Calculated properties

DFT (r2SCAN) gives MoNi4Pd2Zn (space group P-4m2) a density of states within about 0.4 eV of the Fermi energy of 0.671 states/eV per atom and a formation energy referenced to the P4/mmm phases of MoPd6Zn and MoNi6Zn of 40.88 meV per atom. r2SCAN+SOC predicts that a zirconium atom occupying a titanium lattice site (Zr_Ti) (site 2 of 4) in Ti7CuAl6 (space group No. 10) (site fraction 1/14) has a density of states within about 0.4 eV of the Fermi energy of 0.845 states/eV per atom. hybrid DFT (HSE06) predicts that a neutral interstitial hydrogen atom (H_i) in IrPt7 (space group No. 225) (32-atom supercell) has a density of states within about 0.4 eV of the Fermi energy of 1.131 states/eV per atom. DFT (r2SCAN) gives Ba2PdAg3Bi4 (space group P-4m2) a density of states within about 0.4 eV of the Fermi energy of 0.415 states/eV per atom. DFT-PBEsol gives a cobalt atom occupying a platinum lattice site (Co_Pt) (14-fold site) in CaSc2Pt3 (space group No. 123) (site fraction 1/12) a density of states within about 0.4 eV of the Fermi energy of 0.520 states/eV per atom. OFR2 gives NbMo5Pt2 (space group No. 115) a density of states within about 0.4 eV of the Fermi energy of 1.062 states/eV per atom. HSE06+D3(BJ) gives Pt3SSe3Te2 (space group No. 8) a density of states within about 0.4 eV of the Fermi energy of 0.173 states/eV per atom. TASK gives a hafnium atom occupying a titanium lattice site (Hf_Ti) in Ti3Ni2Au3 (space group No. 189) (site fraction 1/9) (remark: doubtful: the average over energy may be far from the value at the Fermi level itself, and can even change the other way) a density of states within about 0.4 eV of the Fermi energy of 0.672 states/eV per atom. hybrid DFT (HSE06) gives La4HfAs5 (space group I4) a density of states within about 0.4 eV of the Fermi energy of 0.205 states/eV per atom. MN15-L predicts that FrRbO4 (space group No. 12) has a density of states within about 0.4 eV of the Fermi energy of 1.327 states/eV per atom. r2SCAN+D3(BJ) gives Ti3Sn6S6P2Se10 (space group No. 1) (close dopant pair) a density of states within about 0.4 eV of the Fermi energy of 0.437 states/eV per atom. DFT (r2SCAN) gives C substituting for Ge (next to 2 Ge and 2 Si) in Sn3Ge4Si5 (space group Pm) (1 in 8) a density of states within about 0.4 eV of the Fermi energy of 0.108 states/eV per atom.